Computed values

compound, space group, theory, remark, result
MnFe2Pt3, "P4/mmm, No. 123", DFT (PBEsol), not the ground state, C44 95.64 GPa; largest on-site spin moment 3.758 μ_B
Ta5Mo2, "R-3m, No. 166", PET-OMAD-S (machine-learned potential), -, C44 56.42 GPa; VRH Poisson's ratio 0.383; v_L (polycrystal) 4.131 km s⁻¹; v_t (polycrystal) 1.798 km s⁻¹; Debye temperature (elastic) 235.6 K
MgRh2In, "Fm-3m, No. 225", DFT (PBEsol), -, C44 98.24 GPa; VRH Poisson's ratio 0.287; v_L (polycrystal) 5.301 km s⁻¹; v_t (polycrystal) 2.900 km s⁻¹; Debye temperature (elastic) 386.9 K
SrZnO2, P3121, MACE-MPA-0 (machine-learned potential), -, C44 31.12 GPa; VRH Poisson's ratio 0.350; v_L (polycrystal) 5.114 km s⁻¹; v_t (polycrystal) 2.456 km s⁻¹; Debye temperature (elastic) 327.5 K
Ta2Zr2VN5, "P-6m2, No. 187", PET-OMat-S (machine-learned potential), -, C44 142.3 GPa; VRH Poisson's ratio 0.240; v_L (polycrystal) 7.146 km s⁻¹; v_t (polycrystal) 4.181 km s⁻¹; Debye temperature (elastic) 620.2 K
CaCoSn, "P4/nmm, No. 129", SevenNet-l3i5 (machine-learned potential), -, C44 9.66 GPa; VRH Poisson's ratio 0.351; v_L (polycrystal) 3.626 km s⁻¹; v_t (polycrystal) 1.737 km s⁻¹; Debye temperature (elastic) 204.7 K
TaAgNiCu, "I-4m2, No. 119", MACE-MPA-0 (machine-learned potential), -, C44 88.92 GPa; VRH Poisson's ratio 0.364
CoPt4Ni, P4/mmm, EAM (force field), -, C44 93.16 GPa; VRH Poisson's ratio 0.372; v_L (polycrystal) 4.270 km s⁻¹; v_t (polycrystal) 1.928 km s⁻¹; Debye temperature (elastic) 271.7 K